Calculated properties

Compound	System	Method	Remark	Result
gaseous Fe(acac)3	name: tris(acetylacetonato)iron	r2SCAN-D4//ωB97X-D3(BJ)	not checked against measurements; a ground state's spin is unsure	adiabatic ionization energy 6.42 eV
gaseous NbF4(NHMe2)	name: (dimethylamine)tetrafluoroniobium	ωB97M-V//ωB97X-D3(BJ)	not checked against measurements	adiabatic ionization energy 7.02 eV
gaseous Cr(CO)4(CNMe)	name: tetracarbonyl(methyl isocyanide)chromium	ωB97M-V//ωB97X-D3(BJ)	not checked against measurements; far from the other functionals; the double hybrid and the other functionals disagree; a ground state's spin is unsure	adiabatic ionization energy 6.51 eV
gaseous PH2(NiPr2)	name: (diisopropylamino)phosphine	B2GP-PLYP-D3(BJ)//ωB97X-D3(BJ)	not checked against measurements; the ion is at best metastable	adiabatic ionization energy 7.37 eV
gaseous Se(NHMe)(NEtMe)	name: (ethylmethylamido)(methylamido)selenium	B2GP-PLYP-D3(BJ)//ωB97X-D3(BJ)	not checked against measurements; the ion is at best metastable	adiabatic ionization energy 7.16 eV; adiabatic electron affinity (the anion is in loosely held pieces) -0.17 eV; anion vertical detachment energy (the anion is in loosely held pieces) 2.09 eV
gaseous Si(OMe)2(dmp)	name: (3-dimethylaminopropyl)dimethoxosilicon	ωB97M-V//ωB97X-D3(BJ)	not checked against measurements	adiabatic ionization energy 3.51 eV